First-principles data

ordered In0.5Al0.5P [P-4m2], Mo dopant on an Al site (MoAl) | HSE06 | ZPL of the conduction-band-to-defect transition (initial charge state +1) 1.13 eV | relaxation energy E_rel (electron capture, initial charge +1) 0.10 eV | PL peak position for radiative electron capture by the +1 charge state 1.03 eV | FWHM at 300 K of the luminescence from electron capture by a centre of charge +1 0.17 eV